Calculated properties

- FeAg8Sb7S8 (Cm): r²SCANh maximum local magnetic moment 3.09 Bohr magnetons, magnetisation μ_0M 0.05 T